BaMg3(CO3)4 (R32), interstitial H, in the growth that favours it most by r2SCAN with HSE06 band edges -> formation energy with Fermi level in mid gap 1.69 eV
AgPO$_{3}$ (silver metaphosphate) (P2$_{1}$/c, no. 14), substitutional calcium impurity at the silver site, under the most favorable growth conditions for the defect by r2SCAN with HSE06 band edges -> formation energy with Fermi level in mid gap 1.67 eV
chalcopyrite CuGaTe2 (I-42d), N on Te's site, in the growth that favours it most by r2SCAN+rVV10 with HSE06 band edges -> formation energy with Fermi level in mid gap 2.00 eV
NaZnPO$_{4}$ (sodium zinc phosphate) (P2$_{1}$/c, no. 14), substitutional promethium impurity at the sodium site, under the most favorable growth conditions for the defect by r2SCAN with HSE06 band edges (remark: further charges may be stable) -> formation energy with Fermi level in mid gap 1.55 eV
Na$_{2}$BeSiO$_{4}$ (P2$_{1}$/c, no. 14), interstitial silicon, under the most favorable growth conditions for the defect by r2SCAN with HSE06 band edges -> formation energy with Fermi level in mid gap 4.15 eV
Cu$_{2}$ZnIn$_{2}$S$_{5}$ (Cm, no. 8), copper antisite on the zinc site, under the most favorable growth conditions for the defect by r2SCAN with HSE06 band edges -> formation energy with Fermi level in mid gap -0.04 eV
Y3CuGeS7 (P63), Ge on Y's site, in the growth that favours it most by r2SCAN with HSE06 band edges -> formation energy with Fermi level in mid gap 0.89 eV
InSiSe$_{3}$ (C2/m, no. 12), selenium monovacancy, 4i site at (0.31, 0, 0.39), under the growth conditions most favorable for the defect by r2SCAN+rVV10 with HSE06 band edges (remark: further charges may be stable; From another starting structure this defect rearranged the whole cell, so a lower form exists, its energies are upper limits, and its levels may be wrong) -> formation energy with Fermi level in mid gap 1.31 eV
CuMg$_{2}$AlSe$_{4}$ (I$\bar{4}$2m, no. 121), hydrogen interstitial, under the most favorable growth conditions for the defect by r2SCAN with HSE06 band edges -> formation energy with Fermi level in mid gap 1.89 eV
InSbS$_{3}$ (Pnma, no. 62), antimony antisite on the indium site, under the most favorable growth conditions for the defect by r2SCAN+rVV10 with HSE06 band edges (remark: further charges may be stable) -> formation energy with Fermi level in mid gap 0.25 eV
4H-zinc sulfide, substitutional oxygen impurity at the sulfur site, growth environment in which the defect forms most readily, lattice site 2b (1/3, 2/3, 0.44) by r2SCAN with HSE06 band edges -> formation energy with Fermi level in mid gap 0.61 eV
AgMg$_{2}$InTe$_{4}$ (I$\bar{4}$2m, no. 121), silver monovacancy, under the most favorable growth conditions for the defect by r2SCAN+rVV10 with HSE06 band edges (remark: further charges may be stable) -> formation energy with Fermi level in mid gap 0.34 eV